Computed values

galena (PbS)
functional: PBE
longitudinal speed of sound in a polycrystal: 3.550 km/s
transverse speed of sound in a polycrystal: 2.015 km/s
elastic Debye temperature: 221.9 K
experiment: longitudinal speed of sound 3.77 km/s (galena), transverse speed of sound 1900 m/s (300 K, ultrasonic pulse-echo), Debye temperature 220 K (calorimetric, average over 20-260 K)

LiF (Fm-3m, no. 225)
functional: PBEsol
longitudinal speed of sound in a polycrystal: 7.297 km/s
transverse speed of sound in a polycrystal: 4.422 km/s
elastic Debye temperature: 726.3 K
experiment: longitudinal speed of sound 7.2 km/s (298 K), transverse speed of sound 4.29 km/s (298 K), Debye temperature 736 K (calorimetric)

KLi2Sb (Fm-3m, no. 225)
functional: PET-OMAD-S (machine-learned potential)
longitudinal speed of sound in a polycrystal: 3.758 km/s
transverse speed of sound in a polycrystal: 2.147 km/s
elastic Debye temperature: 251.7 K

CsCl-type CaPd
functional: LDA
longitudinal speed of sound in a polycrystal: 4.032 km/s
transverse speed of sound in a polycrystal: 1.844 km/s
elastic Debye temperature: 228.0 K